Computed values

* trigonal MoReS3Se (space group P3m1, trigonal): PET-OMat-S (machine-learned potential) (remark: doubtful: it includes the strain energy of another functional's geometry) ΔEf -0.51 eV/atom
* trigonal Cu2InAlO4 (space group P-3m1, trigonal): vdW-DF-C09 (remark: doubtful: it includes the strain energy of another functional's geometry) ΔEf -1.63 eV/atom
* Na3V5O14 (space group P31m): PBE+U ΔEf -2.33 eV/atom
* trigonal TaVN2 (space group P3m1, trigonal): GGA-PBEsol ΔEf -1.11 eV/atom
* hexagonal Rb5AgSe3 (space group P-62m, hexagonal): r2SCAN+D3(BJ) (remark: doubtful: it includes the strain energy of another functional's geometry) ΔEf -0.99 eV/atom
* tetragonal Sr2HfSnO6 (space group P4/mmm, tetragonal): r²SCAN (remark: doubtful: it includes the strain energy of another functional's geometry) ΔEf -3.12 eV/atom
* Mg2Cd4S5Se (space group P3m1): GGA-PBEsol (remark: doubtful: it includes the strain energy of another functional's geometry) ΔEf -0.86 eV/atom
* rhombohedral Sn5Pb4Si (space group R3m, rhombohedral): r2SCAN+rVV10 (remark: doubtful: it includes the strain energy of another functional's geometry) ΔEf 0.19 eV/atom
* stishovite (silicon dioxide) (space group P4_2/mnm, tetragonal): GGA-PBE (remark: doubtful: it includes the strain energy of another functional's geometry) ΔEf -2.52 eV/atom; vs lab value: formation enthalpy -874.4 kJ/mol (stishovite, 298 K)
* orthorhombic dimagnesium silicate (Mg2SiO4) (space group Pbam, orthorhombic): SevenNet-0+D3(BJ) (machine-learned potential) ΔEf -2.81 eV/atom; vs lab value: Mg2SiO4 (Pnma): formation enthalpy -2174 kJ/mol, or -3.2189 eV/atom (298 K)
* Cu4InBi (space group P-6m2): GGA-PBE ΔEf 0.22 eV/atom
* rhombohedral Li2TaNbO6 (space group R-3, rhombohedral): TPSS (remark: doubtful: it includes the strain energy of another functional's geometry) ΔEf -2.57 eV/atom
* orthorhombic BaSrSnZrO6 (space group Pmmm, orthorhombic): LDA (remark: doubtful: it includes the strain energy of another functional's geometry) ΔEf -3.17 eV/atom
* trigonal Au2In6Sn (space group P-3m1, trigonal): GGA-PBEsol ΔEf -0.15 eV/atom
* hexagonal LiYTa (space group P6_3/mmc, hexagonal): PET-OMat-S (machine-learned potential) ΔEf 0.45 eV/atom
* HfTiO2S2 (space group Cmmm): GGA-PBE ΔEf -2.11 eV/atom
* tetragonal GeCu2O4 (space group I-42m, tetragonal): GGA-PBEsol (remark: doubtful: it includes the strain energy of another functional's geometry) ΔEf -0.94 eV/atom
* monoclinic Sn3PbO4 (space group Cm, monoclinic): LDA ΔEf -1.47 eV/atom
* orthorhombic Fe2CoNi (space group Pmmm, orthorhombic): GGA-PBE (remark: doubtful: it includes the strain energy of another functional's geometry) ΔEf 0.01 eV/atom
* tetragonal ScYAl2O6 (space group I-42m, tetragonal): MACE-MPA-0 (machine-learned potential) ΔEf -3.32 eV/atom
* hexagonal La2Mn2N3Cl3 (space group P-6m2, hexagonal): RPBE (remark: doubtful: it includes the strain energy of another functional's geometry) ΔEf -0.95 eV/atom
* InC (space group P63/mmc): r²SCAN ΔEf 1.29 eV/atom
* orthorhombic AgInClBr (space group Amm2, orthorhombic): TPSS (remark: doubtful: it includes the strain energy of another functional's geometry) ΔEf -0.51 eV/atom
* trigonal Sc3BN4 (space group P3m1, trigonal): GGA-PBE ΔEf -1.21 eV/atom